First-principles data

According to HSE06+BSE, LuF3 in P-3m1 (remark: doubtful) has an electron–hole binding energy of the lowest direct excitonic state of 4.206 eV, an optical gap (lowest bright exciton) of 5.667 eV and a RI at 589 nm (incl. excitons) of 1.642. As measured, LuF3 (Pnma) has a refractive index of 1.525 (at 589 nm, only one index listed).
At the DD-RSH-CAM level, Cu2HgBrCl2I in P1 (+0.8% biaxial strain in the (001) plane) shows a theoretical smallest direct gap of 2.850 eV.
At the DD-r2SCANH level, Ba1 Cs2 H4 in I4/mmm shows a theoretical band gap E<sub>g</sub> of 4.95 eV.
At the r2SCAN meta-GGA level, Al4 Ir6 Ta1 V1 in I4/mmm (uniaxial strain ∥ [001]: +1.2%) shows a cell volume per atom of 13.9 A^3/atom.
According to EAM (force field), NiAl5 in C2/m has a cell volume per atom of 15.8 A^3/atom.
According to DSH+SOC, Sr2AlNbO6 in I4/m (-2.4% uniaxial strain along [110]) has a theoretical band gap E<sub>g</sub> of 5.81 eV.
According to vdW-DF-C09, Au1 Ge1 Y1 Zn2 in I4mm has a heat of formation of -0.53 eV atom⁻¹.
According to DFT (PBEsol), InBi (indium bismuthide) in P4/nmm ((001) biaxial strain, ε = +1.6%) has an average v<sub>F</sub> of 6.705 10⁵ m/s and an average of the two in-plane principal stresses (tension taken as positive) of 0.867 GPa.
At the HSE06 hybrid DFT level, Cs1 H2 I4 K1 in I422 (external pressure of 2 GPa) shows a theoretical band gap E<sub>g</sub> of 4.56 eV.
At the SevenNet-l3i5 (machine-learned potential) level, Ca1 H4 K1 Rb1 in I4mm shows a softest optical mode frequency at q = 0 (negative if unstable) of 68.87 cm-1.
According to r2SCAN meta-GGA, Ag1 Cu1 In2 Te4 in I-4 (external pressure of 3 GPa) has a theoretical band gap E<sub>g</sub> of 0.61 eV.
According to DFT (PBEsol), Cd3Zn2SeTe4 in R3m has a theoretical smallest direct gap of 0.460 eV.
According to r2SCAN0, Cd1 Pb4 Se2 Te3 in R3m has a theoretical band gap E<sub>g</sub> of 1.56 eV.
According to optB88-vdW, Ra2 S2 Se1 Sr1 in C2/c (remark: doubtful: it includes the strain energy of another functional's geometry) has a mixing enthalpy with respect to Immm Ra<sub>2</sub>SrS<sub>3</sub> and Immm Ra<sub>2</sub>SrSe<sub>3</sub> of 6.181 meV/atom.
At the DFT-LDA level, MgCd2Zn3O6 in R3 shows a cell volume per atom of 12.8 A^3/atom.
At the PET-OMat-S (machine-learned potential) level, Sc2 Sn1 Te4 in Cmmm shows a heat of formation of -0.85 eV atom⁻¹.